First-principles data

Crystal & Symmetry & Method & Shear modulus [GPa] & Young's modulus [GPa] \\
\hline
CdAl4As4Se & R3m & r2SCAN & 37 & 94 \\
orthorhombic Lu3GeSe2 & Immm & r²SCAN+rVV10 & 58 & 141 \\
orthorhombic Bi3In2Rb3 & Cmcm & r²SCAN+rVV10 & 11 & 27 \\
wurtzite MgTe & P63mc & r2SCAN & 13 & 35 \\
orthorhombic Bi2Sr2S5 & Pnma & r2SCAN & 19 & 50 \\
rhombohedral ScNb3P6O24 & R3 & r²SCAN+rVV10 & 36 & 90 \\
monoclinic Co5Fe2 & C2/m & r2SCAN & 112 & 284 \\
PtSc7B24O48 & P1 & r2SCAN & 28 & 70 \\
rhombohedral Pt3B2 & R-3c & r2SCAN & 83 & 226 \\
LuSnF7 & P21/c & r2SCAN & 40 & 97 \\
monoclinic AuSbO3 & C2/m & r2SCAN & 28 & 74 \\
Sc5Pd4Si6 & Immm & r2SCAN & 75 & 189 \\